[DFT (r2SCAN)] tetragonal AlAgLiBS₄ in I-4, No. 82: net magnetic moment μ = 0.0 μB/atom
[hybrid DFT (HSE06)] cubic HfO₂: net magnetic moment μ = 0.0 μB/atom
[r2SCAN+rVV10] monoclinic K₂MgHfTe₄ (potassium magnesium hafnium telluride) in P2/m, No. 10: net magnetic moment μ = 0.0 μB/atom
[DFT (r2SCAN)] monoclinic Mg₃Cr₂F₁₂ (magnesium chromium fluoride) in P2₁/c, No. 14: net magnetic moment μ = 0.0 μB/atom
[DFT (r2SCAN)] orthorhombic YNiGe (yttrium nickel germanide) in Pnma, No. 62: net magnetic moment μ = 0.0 μB/atom
[DFT (r2SCAN)] cubic CaTi₆VN₈ (calcium titanium vanadium nitride) in Fm-3m, No. 225: net magnetic moment μ = 0.0 μB/atom
[hybrid DFT (HSE06)] monoclinic Ti₈Al₁₅SbO₄₀ in Pm, No. 6: net magnetic moment μ = 0.0 μB/atom
[DFT (r2SCAN)] orthorhombic MoCoSi (molybdenum cobalt silicide) in Pnma, No. 62: net magnetic moment μ = 0.3 μB/atom
[DFT (r2SCAN)] Ti2Fe2Ru2AlSiH in Pmmm (remark: the magnetic order is undecided): net magnetic moment μ = 0.0 μB/atom
[DFT (r2SCAN)] hexagonal Hf₃Ta₃N₈ (hafnium tantalum nitride) in P-6, No. 174: net magnetic moment μ = 0.0 μB/atom
[DFT (r2SCAN)] tetragonal KPd₄Pt₄Si₈ (potassium palladium platinum silicide) in P4, No. 75: net magnetic moment μ = 0.0 μB/atom
[DFT (r2SCAN)] trigonal Ca₂LaHf₆N₉ (calcium lanthanum hafnium nitride) in P-31m, No. 162: net magnetic moment μ = 0.0 μB/atom
[r2SCANh] triclinic Be₇ZnCu₁₅NaSi₈Te₃₂ in P1, No. 1: net magnetic moment μ = 0.0 μB/atom
[DFT (r2SCAN)] orthorhombic ZnHfTiO₅ (zinc hafnium titanium oxide) in Pmma, No. 51: net magnetic moment μ = 0.0 μB/atom
[r2SCAN+rVV10] hexagonal Ta₄TeS₇ in P6₃mc, No. 186: net magnetic moment μ = 0.0 μB/atom
[DFT (r2SCAN)] cubic Ge₇Si in P-43m, No. 215: net magnetic moment μ = 0.0 μB/atom